When CdSnS (cadmium tin sulfide) in P3m1 ((0001) in-plane biaxial strain of -1.2%) is calculated with LAK, the density of states within about 0.2 eV of the Fermi level is 0.317 states/eV per atom and the mean Fermi velocity is 7.485 10⁵ m/s.
When CuNi2VS4 (copper nickel vanadium sulfide) in P-42m is calculated with PET-OMat-S (machine-learned potential), the bulk modulus is 41 GPa.
When GaB2As3 in Imm2 (in the unit cell of GaB2P3) is calculated with HSE06 hybrid DFT, the mean distance to the nearest neighbour is 2.037 Å and the mean distance from the As site to its first shell of neighbours is 2.003 Å.
We ran HSE06 hybrid DFT on Ti2TaCo in Ama2 and found that its theoretical band gap is 0.00 eV.
When Ag2PbSiO4 in I-4 (P = 12 GPa) is calculated with r2SCAN meta-GGA, the theoretical band gap is 1.66 eV.
We ran r2SCAN meta-GGA on cubic rubidium nickel fluoride and found that its magnetic moment is 0.00 μB per atom. Experiment gives RbNiF3 (6H hexagonal perovskite, P63/mmc) a saturation moment per atom of 0.152 μB (4.2 K).
When Ag2GeSTe2 in Cmc2_1 (uniaxial strain ε = +0.8% along [100]) is calculated with r2SCAN meta-GGA, the lattice constant a is 13.30 Å, the lattice constant b is 7.369 Å, the lattice constant c is 6.847 Å, the density is 5.699 g/cm³, the mean distance to the nearest neighbour is 2.472 Å and the shortest distance from Ag to its first shell of neighbours is 2.547 Å.
We ran PET-OMat-S (machine-learned potential) on SrFe2Ga5 intermetallic in Immm and found that its volume is 18.2 Å³ per atom.
When BaNiCu2 intermetallic in R-3m is calculated with r2SCAN+rVV10, the density of states within about 0.2 eV of the Fermi level is 0.552 states/eV per atom and the mean Fermi velocity is 4.686 10⁵ m/s.
When La4Ag5Au intermetallic in Amm2 is calculated with HISS, the volume is 26.9 Å³ per atom.
When FeMnS3 (iron manganese sulfide) in P2_1/m is calculated with HSE06 hybrid DFT, the magnetic moment is 1.03 μB per atom.
We ran PET-OMat-S (machine-learned potential) on V3Mo2 intermetallic in R-3m and found that its elastic constant C44 is 68.85 GPa, its Poisson's ratio (Hill average) is 0.395, its longitudinal speed of sound in a polycrystal is 5.796 km/s, its transverse speed of sound in a polycrystal is 2.413 km/s and its elastic Debye temperature is 334.7 K.